Crystal  Space group  System  Functional  Remark  Result
C14 Os2Sc  -  r2SCAN-relaxed structure  DFT-PBEsol  -  areal ballistic conductance for transport normal to the (0001) plane 0.970 ×10¹⁵ S/m²; areal ballistic conductance for transport normal to the (10-10) plane 0.492 ×10¹⁵ S/m²; areal ballistic conductance for transport normal to the (11-20) plane 0.499 ×10¹⁵ S/m²; areal ballistic conductance for transport normal to the (10-11) plane 0.690 ×10¹⁵ S/m²
V  Im-3m  -  r2SCAN + SOC  not checked against measurements  areal ballistic conductance for transport normal to the (001) plane 2.19 ×10¹⁵ S/m²; areal ballistic conductance for transport normal to the (110) plane 2.11 ×10¹⁵ S/m²; areal ballistic conductance for transport normal to the (111) plane 2.11 ×10¹⁵ S/m²; mean ballistic G/A, averaged over all planes 2.13 ×10¹⁵ S/m²
CoHfAs  Pnma, orthorhombic  r²SCAN meta-GGA geometry, axes labelled c, a, b from longest to shortest  DFT-r2SCAN  its Fermi surface is small, so slight doping could change this greatly  areal ballistic conductance for transport normal to the (001) plane 0.0366 ×10¹⁵ S/m²; areal ballistic conductance for transport normal to the (100) plane 0.0315 ×10¹⁵ S/m²; areal ballistic conductance for transport normal to the (010) plane 0.0499 ×10¹⁵ S/m²; areal ballistic conductance for transport normal to the (110) plane 0.0463 ×10¹⁵ S/m²; areal ballistic conductance for transport normal to the (101) plane 0.0373 ×10¹⁵ S/m²; areal ballistic conductance for transport normal to the (011) plane 0.0479 ×10¹⁵ S/m²
Cu3Ba2P4  Ibam, orthorhombic  r²SCAN meta-GGA geometry, axes labelled b, a, c from longest to shortest  DFT-PBEsol  -  areal ballistic conductance for transport normal to the (111) plane 0.268 ×10¹⁵ S/m²
CuLaSi  P63/mmc, hexagonal  r2SCAN-relaxed structure  DFT-HSE06  -  areal ballistic conductance for transport normal to the (0001) plane 0.104 ×10¹⁵ S/m²; areal ballistic conductance for transport normal to the (10-10) plane 0.202 ×10¹⁵ S/m²; areal ballistic conductance for transport normal to the (11-20) plane 0.202 ×10¹⁵ S/m²; areal ballistic conductance for transport normal to the (10-11) plane 0.193 ×10¹⁵ S/m²
Sc3As2  Pnma, orthorhombic  r²SCAN meta-GGA geometry, axes labelled c, a, b from longest to shortest  DFT-HSE06  -  areal ballistic conductance for transport normal to the (111) plane 0.308 ×10¹⁵ S/m²
CuPt7  Fm-3m, cubic  r2SCAN-relaxed structure  DFT-HSE06  -  areal ballistic conductance for transport normal to the (001) plane 1.34 ×10¹⁵ S/m²; areal ballistic conductance for transport normal to the (110) plane 1.34 ×10¹⁵ S/m²; areal ballistic conductance for transport normal to the (111) plane 1.27 ×10¹⁵ S/m²
Os5Sc2B4  Pbam, orthorhombic  r²SCAN meta-GGA geometry, axes labelled b, a, c from longest to shortest  LAK  -  areal ballistic conductance for transport normal to the (001) plane 0.111 ×10¹⁵ S/m²; areal ballistic conductance for transport normal to the (100) plane 0.0765 ×10¹⁵ S/m²; areal ballistic conductance for transport normal to the (010) plane 0.135 ×10¹⁵ S/m²; areal ballistic conductance for transport normal to the (110) plane 0.106 ×10¹⁵ S/m²; areal ballistic conductance for transport normal to the (101) plane 0.108 ×10¹⁵ S/m²; areal ballistic conductance for transport normal to the (011) plane 0.115 ×10¹⁵ S/m²
Pt2Mo  Immm, orthorhombic  -  DFT-r2SCAN  not checked against measurements; the lattice has imaginary phonons at 295 K in one or more functionals  areal ballistic conductance for transport normal to the (111) plane 1.07 ×10¹⁵ S/m²; mean ballistic G/A, averaged over all planes 0.893 ×10¹⁵ S/m²
Pd2Mg  Pnma, orthorhombic  r²SCAN meta-GGA geometry, axes labelled c, a, b from longest to shortest  DFT-r2SCAN  -  areal ballistic conductance for transport normal to the (111) plane 0.399 ×10¹⁵ S/m²
Be2Ta3  P4/mbm, tetragonal  -  RPBE  not checked against measurements  areal ballistic conductance for transport normal to the (001) plane 0.918 ×10¹⁵ S/m²; areal ballistic conductance for transport normal to the (100) plane 0.692 ×10¹⁵ S/m²; areal ballistic conductance for transport normal to the (110) plane 0.652 ×10¹⁵ S/m²; areal ballistic conductance for transport normal to the (101) plane 0.890 ×10¹⁵ S/m²; areal ballistic conductance for transport normal to the (111) plane 0.857 ×10¹⁵ S/m²; mean ballistic G/A, averaged over all planes 0.773 ×10¹⁵ S/m²
Y5Si3C  P63/mcm, hexagonal  r2SCAN-relaxed structure  DFT-HSE06  -  areal ballistic conductance for transport normal to the (0001) plane 0.366 ×10¹⁵ S/m²; areal ballistic conductance for transport normal to the (10-10) plane 0.139 ×10¹⁵ S/m²; areal ballistic conductance for transport normal to the (11-20) plane 0.139 ×10¹⁵ S/m²; areal ballistic conductance for transport normal to the (10-11) plane 0.296 ×10¹⁵ S/m²
Pt3Ge2  Cmcm, orthorhombic  r2SCAN-relaxed structure, a < c < b  DFT-PBEsol  -  areal ballistic conductance for transport normal to the (111) plane 0.680 ×10¹⁵ S/m²
Ga5CoY  P4/mmm, tetragonal  r2SCAN-relaxed structure  DFT-r2SCAN  -  areal ballistic conductance for transport normal to the (001) plane 0.324 ×10¹⁵ S/m²; areal ballistic conductance for transport normal to the (100) plane 0.477 ×10¹⁵ S/m²; areal ballistic conductance for transport normal to the (110) plane 0.513 ×10¹⁵ S/m²; areal ballistic conductance for transport normal to the (101) plane 0.456 ×10¹⁵ S/m²; areal ballistic conductance for transport normal to the (111) plane 0.489 ×10¹⁵ S/m²
Ir2BaB2  I4/mmm, tetragonal  r2SCAN-relaxed structure  LAK  -  areal ballistic conductance for transport normal to the (001) plane 0.208 ×10¹⁵ S/m²; areal ballistic conductance for transport normal to the (100) plane 0.294 ×10¹⁵ S/m²; areal ballistic conductance for transport normal to the (110) plane 0.317 ×10¹⁵ S/m²; areal ballistic conductance for transport normal to the (101) plane 0.290 ×10¹⁵ S/m²; areal ballistic conductance for transport normal to the (111) plane 0.313 ×10¹⁵ S/m²
LuCd2  P6/mmm  -  DFT-PBEsol  not checked against measurements; the lattice has imaginary phonons at 295 K in one or more functionals  areal ballistic conductance for transport normal to the (0001) plane 0.848 ×10¹⁵ S/m²; areal ballistic conductance for transport normal to the (10-10) plane 0.579 ×10¹⁵ S/m²; areal ballistic conductance for transport normal to the (11-20) plane 0.595 ×10¹⁵ S/m²; areal ballistic conductance for transport normal to the (10-11) plane 0.815 ×10¹⁵ S/m²; mean ballistic G/A, averaged over all planes 0.717 ×10¹⁵ S/m²